Computed values

Compound  Case  Method  Remark  Result
O-vacancy defect in a-In-Ga-Zn-O of metal composition In:Ga:Zn = 4:1:1 (atomic)  averaged across samples, E$_F$ at the CBM, relative to half the O$_2$ energy  HSE06 (relaxed in HSE06)  a learned potential made the glass; not checked against measurements  formation energy at the most stable site (charge +2) 1.57 eV; formation energy at the most stable site (charge 0) 2.43 eV
low-density amorphous InGaZnO$_4$ (5.24 g/cm³) with an O vacancy  model 3 (168 atoms/cell), Fermi level at E$_C$, reservoir ½O$_2$  HSE06 (relaxed in HSE06)  a learned potential made the glass; not checked against measurements  formation energy at the most stable site (charge 0) 2.18 eV
V_O in a-In-Zn-O (In:Zn = 2:1)  model 3 (168 atoms/cell), Fermi level at E$_C$, reservoir ½O$_2$  r²SCAN  a learned potential made the glass; not checked against measurements; the neutral vacancy may ionise in a larger cell  formation energy at the most stable site (charge 0) 2.11 eV
H_i defect in amorphous Ga-Zn oxide, cation ratio Ga:Zn = 2:1  model 1 (168 atoms/cell), Fermi level at E$_C$, reservoir ½H$_2$  HISS  a learned potential made the glass; not checked against measurements; includes a lasting rearrangement of the glass  formation energy at the most stable site (charge -1, as a hydroxyl beside two trapped electrons) -0.47 eV